Computed values

Q: What does r2SCAN+rVV10 give for polar o-HfO$_2$ co-doped on the cation sublattice with La (6.25%) and Nb (6.25%) (uniform switching through the tetragonal structure, (001) film, ε$_{biax}$ = 0%, one quasirandom Hf$_{28}$La$_2$Nb$_2$O$_{64}$ cell) (remark: not checked against measurements)?
A: The polarisation switching barrier is 56.0 meV per formula unit, the ΔE(reversed − initial), same dopant site occupancy is -5.8 meV per formula unit and the spontaneous polarisation along c, taken as half the switched charge is 51.8 μC cm⁻².

Task: estimate the HSEsol result for F on O's site next to Y on Zr's site in monoclinic ZrO2 (P21/c) (in its lowest form at each charge) (remark: the supercell may bias an open shell's anisotropy; not checked against measurements).
Answer: lowest principal value of the elastic dipole tensor for q = +1, E$_F$ = E$_{VBM}$ (positive = expansive) 2.9 eV, middle eigenvalue of the elastic dipole tensor, charge state +1, E$_F$ at the valence band maximum (positive for lattice expansion) 8.3 eV and largest eigenvalue of the defect force-dipole tensor at charge +1, with the Fermi level at the valence band edge (positive when the defect expands the lattice) 8.7 eV

Q: What does HSE06 on r2SCAN geometries give for an O atom (bonded to 1 In, 1 Ga and 2 Zn; 3.43 Å from the defect) at an O vacancy (charge 0; the missing O was bonded to 2 In and 1 Zn; nearest metals In at 1.7 Å, In at 2.2 Å, Zn at 2.4 Å, In at 3.0 Å and In at 3.1 Å) in a-In–Ga–Zn–O with cation ratio In:Ga:Zn = 2:1:3 (remark: such values missed their lab check; a learned potential made the glass)?
A: The NQCC C_Q for ¹⁷O is 1.84 MHz.

Q: What does r2SCAN give for cleavage through a sheet of Ta on Rh sites in the (111) plane of Rh (Fm-3m) (4.0 Ta per nm² or 1 per 4 primitive cells of the plane, neutral cell, cut between atomic planes 2.19 Å apart) (remark: r2SCAN probably overstates the clean faces' magnetism)?
A: The unrelaxed separation energy at an opening displacement of 0.25 Å is 0.454 J/m², the unrelaxed separation energy at an opening displacement of 0.45 Å is 1.135 J/m², the unrelaxed separation energy at an opening displacement of 0.49 Å is 1.279 J/m², the unrelaxed separation energy at an opening displacement of 0.65 Å is 1.849 J/m², the unrelaxed separation energy at an opening displacement of 0.9 Å is 2.647 J/m² and the unrelaxed separation energy at an opening displacement of 1.4 Å is 3.778 J/m².

Q: What does LAK + Landauer transport give for Ta at the Σ9 (114)[1$\bar{1}$0] symmetric tilt boundary in body-centred cubic W (substituted for W, areal solute concentration 2.35 atoms/nm²) (remark: the same calculation in r2SCAN missed its lab check on pure metals' clean boundaries; may not be converged)?
A: The RA_doped − RA_clean is -0.060 fΩ m², the areal resistance is 1.49 fΩ m², the mean electron reflectivity is 53.2 % and the area-normalised Landauer conductance, G/A is 0.3579 ×10¹⁵ S/m².

Task: estimate the r2SCAN+rVV10 result for the reaction Br* + H* → HBr(g) (recombinative desorption) at neighbouring atoms of two dimers in one row (Ge-Br and Sn-H) on otherwise H-covered Ge(001)-2×1 (2.56 nm² cell) (remark: not checked against measurements).
Answer: energy change of reaction, final state = separated products 2.12 eV, energy of reaction to the adsorbed products (desorption not included) 1.76 eV and desorption energy of the volatile product 0.37 eV

Q: What does DD-PBE0 on HSE06 geometries give for an Au$_{\mathrm{Ga}}$ center in hexagonal GaN (charge +1, spin 3/2, about C3v symmetry, nucleus: Ga with 4 N at 1.93 to 1.95 Å, 3.24 Å from the atom with the most spin, mean of 6 alike) (remark: the isotropic part lacks core polarization)?
A: The ⁶⁹Ga isotropic hyperfine coupling is -17.5 MHz and the anisotropic part (A∥ − a$_{iso}$)/2 of the ⁶⁹Ga hyperfine interaction is -0.73 MHz.

Q: What does r2SCAN-D4//ωB97X-D3(BJ) give for loss of neutral tert-butyl on electron-impact ionization of isolated Sc(tBu)Cl$_2$, giving ScCl$_2$⁺ and 2 outgoing electrons (remark: not checked against measurements)?
A: The thermochemical threshold at 0 K is 9.47 eV.

Q: What does RPBE on rescaled r2SCAN geometries give for oxygen hopping between interstitial positions in cubic CNb (No. 225) (in its equilibrium configuration O kicks out a host C atom and occupies its site) (remark: not checked against measurements; reaching this path from the most stable site may cost more)?
A: The migration energy for three-dimensional diffusion excluding zero-point energy is 1.39 eV and the E$_m$ for 3D diffusion (incl. r2SCAN ZPE) is 1.41 eV.

Task: estimate the optB88-vdW//rev-vdW-DF2 result for the reaction Ru(tmm)(CO)3* → Ru(tmm)(CO)2* + CO* on Al-terminated RuAl(100) precovered with 14.9 Al per nm² (1.61 nm² cell, tmm: trimethylenemethane) (remark: the same calculation in rev-vdW-DF2 missed its lab check on clean surfaces' barriers; the surface itself rearranges; an adsorbed state may be short-lived; the saddle has no imaginary mode on a rigid slab; the layer is metastable).
Answer: transition-state energy relative to the adsorbed reactant 0.06 eV

Q: What does rev-vdW-DF2//r2SCAN+rVV10 give for the reaction H* + H* → H2(g) (recombinative desorption; both atoms leave one Si atom) with both atoms from the first of two neighbouring top atoms that aren't dimerised (SiH-H and SiH-H) on H-covered Si(001)-2×1, strained by +3.0% in its plane (2.51 nm² cell) (remark: r2SCAN+rVV10 missed its lab check on barriers; the saddle may be that of another motion)?
A: The forward barrier, highest climb from a minimum to a saddle point is 1.87 eV and the reverse barrier (largest rise from a minimum to a saddle) is 0.15 eV.

Q: What does LAK on r2SCAN geometries give for an O atom (bonded to 1 In and 2 Ga; to 2 In and 2 Ga without the defect; 2.00 Å from the defect) at interstitial H (charge +1; as a hydroxyl; nearest metals In at 2.5 Å, Ga at 2.6 Å, In at 2.6 Å, Ga at 2.8 Å and In at 2.8 Å) in a-InGaO (In:Ga = 2:1) (remark: such values missed their lab check; a learned potential made the glass)?
A: The NQCC C_Q for ¹⁷O is 3.21 MHz.

Q: What does harmonic transition-state theory on RPBE//rev-vdW-DF2 give for SiCl$_4$* dissociation to SiCl$_3$* + Cl* on the Co/Si termination of CoSi(100), Cp-precovered at 1.9 nm⁻² (A = 1.56 nm²) (remark: DFT didn't follow the whole path; may be too fast, as any rise to the separated fragments isn't counted; the reactant is unbound in this method, so this means little)?
A: The 200 °C forward rate constant, log10(k/s⁻¹) is 5.6, the 300 °C forward rate constant, log10(k/s⁻¹) is 6.8 and the 400 °C forward rate constant, log10(k/s⁻¹) is 7.7.

Task: estimate the rev-vdW-DF2 result for the band of the bend of NH bonded to two Si (the higher in wavenumber of 2 such; 3 modes per cell) at the reacting site before the step N-H* + HfI4 → N-HfI3* + HI on (0001) face of beta-Si$_3$N$_4$ carrying 6.0 NH$_2$ sites and 6.0 NH sites per nm² (simulation cell of 1.5 nm²) (remark: not checked against measurements).
Answer: integrated IR absorption intensity per cell, polarised along the surface normal 38 km/mol

Task: estimate the PBE0-D3(BJ)/SMD//B3LYP-D4 with 12 explicit outer waters result for [Cr(NO$_3$)(H$_2$O)$_5$]2+ = [Cr(NO$_3$)(OH)(H$_2$O)$_4$]+ + H+ (aqueous) (ligand, in any protonation state: nitrate) (remark: the same calculation in ωB97M-V/SMD missed its lab check; the method's mean absolute error on like measurements is 2.2 log units).
Answer: pK_a at 25 °C -0.3

Task: estimate the r2SCAN + harmonic transition-state theory result for O-vacancy defect near the interface of an amorphous Al$_2$O$_3$ film on amorphous SiO$_2$ (0.5 Å into the amorphous Al2O3 from interface 2, total charge +1, reaction: H in the O vacancy → the vacancy + H on a nearby anion) (remark: one path at one site in one model; only H's modes are counted; no tunnelling; not checked against measurements).
Answer: hydrogen/deuterium rate ratio of the forward reaction at 125 °C 1.7, hydrogen/deuterium rate ratio of the forward reaction at 400 °C 1.5, reverse H/D kinetic isotope effect at 125 °C 4.0 and reverse H/D kinetic isotope effect at 400 °C 2.5

Task: estimate the r2SCAN molecular dynamics result for a recoiling O atom in HfO$_2$ (baddeleyite-type monoclinic phase with a < b < c and β = 99°, 192-atom cell, T = 0 K, one run, primary knock-on atom bonded to 3 Hf, launched with 22.6 eV at ~3° off [010] and 40° from head-on with a bonded neighbour, aimed to miss the O atom 2.5 Å ahead by 1.2 Å).
Answer: PKA displacement magnitude Δr(t = 314.28 fs) 3.75 angstrom, PKA displacement magnitude Δr(t = 468.03 fs) 3.81 angstrom and PKA displacement magnitude Δr(t = 704.27 fs) 3.83 angstrom

Task: estimate the HSE06 + one-dimensional multiphonon theory result for a Rh$_{\mathrm{Ti}}$ center in tetragonal O$_3$SrTi (spin magnetic moments of 2 and 1 μB in charge states +1 and 0, respectively) (remark: the carrier changes its orbital on the way; depends on the cell's size; may include a distortion of the host itself; from an extrapolated curve; other routes probably dominate; such values missed their lab check badly, and real capture can be far faster).
Answer: electron capture cross-section σ$_n$ at 300 K via direct multiphonon emission, defect charge q = +1 before capture 4.3e-22 cm², electron capture cross-section σ$_n$ at 150 K via direct multiphonon emission, defect charge q = +1 before capture 1.5e-22 cm², electron capture cross-section σ$_n$ at 450 K via direct multiphonon emission, defect charge q = +1 before capture 1.8e-21 cm², electron trapping coefficient at 300 K via direct multiphonon emission, trap charge state +1 prior to capture 4.9e-15 cm³/s and thermal activation energy of σ$_n$ near 300 K, electron capture at q = +1 0.07 eV

Task: estimate the LAK ΔSCF on r2SCAN geometries result for a Ta atom (bonded to 1 O at 2.02 Å and 5 N at 2.06 to 2.22 Å; bonded to the added O; 2.3 Å into the electrode from the electrode's outer plane) at interstitial O (3.4 Å into the electrode from the electrode's outer plane) in a stack of monoclinic HfO2(001) between TaN(001) electrodes (remark: atoms' shifts narrowly missed their lab check; one small model of the interface; the stack has a lower, rebuilt form; includes a wider rearrangement of the stack).
Answer: Ta 4f binding-energy shift from gaseous TaF$_5$ (Fermi-level reference for the solid, vacuum-level reference for the gas) -11.31 eV and Ta 4f core-level shift relative to the mean binding energy inside the defect-free electrode 0.56 eV

Q: What does r2SCAN ΔSCF on HSE06 geometries give for a Si atom (bonded to 1 O at 1.68 Å and 3 Si at 2.34 to 2.35 Å; 2.0 Å from the defect's centre; 0.7 Å into the Si from the interface) at a regular Si-Si bond with added H (charge +1; 0.1 Å into the Si from the interface) in a stack of SiO$_2$/Si(001) (remark: atoms' shifts narrowly missed their lab check; one small model of the interface; the passivant doesn't stay bonded at the defect; the named bond stays whole, and another breaks; the frozen core made Si's shifts 12% too large in test molecules)?
A: The E$_B$(Si 2p, with defect) − E$_B$(Si 2p, same atom without defect) is 0.42 eV.

Q: What does r2SCAN+rVV10 give for an N atom (in C2H6N; bonded to 2 C, and to 2 Pt of the surface) of the adsorbed product of the step SiMe3* → SiMe2* + Me* (earlier: SiMe3(NMe2) dissociates at its bond to NMe2) on clean Pt(111) (adsorbed at an areal density of 0.94/nm²) (remark: the program warned about the relaxation's electronic state; the product may have lower forms)?
A: The N-C bond distance is 1.47 angstrom, the minimum N–Pt bond distance to the substrate is 2.09 angstrom, the d$_{max}$(N–Pt_surf) is 2.13 angstrom and the z coordinate relative to the highest non-hydrogen atom of the slab without adsorbate is 1.7 angstrom.

Task: estimate the transition-state theory with Eckart tunneling on PBE0-D3(BJ)//ωB97X-D3(BJ) result for gas-phase ligand exchange between WOF$_4$ and SiH$_2$I$_2$ to form WOF$_3$I and SiH$_2$FI (remark: not checked against measurements).
Answer: base-10 logarithm of the limiting high-pressure rate constant k$_∞$ in cm³ molecule⁻¹ s⁻¹ at 100 °C -22.6, base-10 logarithm of the limiting high-pressure rate constant k$_∞$ in cm³ molecule⁻¹ s⁻¹ at 200 °C -21.0, base-10 logarithm of the limiting high-pressure rate constant k$_∞$ in cm³ molecule⁻¹ s⁻¹ at 300 °C -19.9 and base-10 logarithm of the limiting high-pressure rate constant k$_∞$ in cm³ molecule⁻¹ s⁻¹ at 400 °C -19.1

Task: estimate the r2SCAN result for an O atom (neighbours Zn at 2.00 Å (which has 4 O), Zn at 2.00 Å (4 O), Zn at 2.09 Å (4 O), In at 2.16 Å (5 O); 3.21 Å from the defect) at an O vacancy (charge 0; the missing O was bonded to 2 In and 2 Zn; nearest metals In at 1.5 Å, In at 2.0 Å, Zn at 2.5 Å, Zn at 2.9 Å and Zn at 3.0 Å) in a-InZnO (In:Zn = 1:3) (remark: not checked against measurements; a learned potential made the glass; includes a lasting rearrangement of the glass; with the core hole its sign may differ).
Answer: initial-state O 1s core-level shift (CLS) from the mean O binding energy in the defect-free film 0.92 eV and initial-state ΔBE(O 1s) vs. the same atom without the defect 0.44 eV

Task: estimate the r2SCAN result for a Hf$_{\mathrm{Ti}}$ center in cubic RuTi (No. 221) (Δμ$_i$ ≤ 0 and vacancy E$_f$ ≥ 0 as the only bounds on the rich limits, no limits from other compounds) (remark: not checked against measurements).
Answer: defect formation energy of dissolved Hf, Ru-rich chemical potentials, bulk Hf reference -1.44 eV and defect formation energy of dissolved Hf, Ti-rich chemical potentials, bulk Hf reference 0.25 eV